First-principles data

MgNb2O6 (P42/mnm) / DFT (r2SCAN) / electron effective mass 1.90 m0